r²SCAN predicts that AlGa3La3 [#12] has a mean La Bader volume of 26.3 Å³, a mean Ga Bader volume of 28.8 Å³ and a mean Al Bader volume of 17.2 Å³.